Calculated properties

crystal	symmetry	system	method	remark	result
HfTi2NbN4	P4mm	point defect Ti_Nb (q = 0), 32-atom supercell, elemental reference states	PET-OMat-S (machine-learned potential)	-	formation energy -1.82 eV
Ca4Ag3PdZn2	C2	-	PBEsol	-	formation energy -0.38 eV per atom
Zr5S4	I4/m	-	PET-OMat-S (machine-learned potential)	-	formation energy -1.31 eV per atom
Ag2HgGeS3Se	Cm	Ga substituting for Hg, 1 in 4	r2SCAN+D3(BJ)	doubtful	substitution energy -0.40 eV
NiO2	-	point defect S_O in a sheet, 1 out of 24	HISS	doubtful	electron affinity 6.30 eV
AgCu7	Cmmm	Au substituting for Ag, 1 in 4	r²SCAN	-	density of states within about 0.4 eV of the Fermi level 0.280 states/eV per atom
(100) ordered Cd0.5Zn0.5S surface	Pmn2_1	5.9-Å-thick slab	vdW-DF-C09	-	electron affinity 3.73 eV
(10-10) Ba2MgSn6 surface	P-3m1	18.0-Å-thick slab	HISS	doubtful	density of states within about 0.2 eV of the Fermi level 0.224 states/eV per atom